First-principles data

WRh2O6 (P4_2/mnm, no. 136); r2SCANh; calculated band gap: 0.88 eV
Sn3Ir2Rh (Amm2, no. 38), pair: Ir Rh; a learned potential, in random cells that it relaxed and DFT didn't; ordering energy by a learned potential, in cells that it relaxed and DFT didn't: 0.0 meV per atom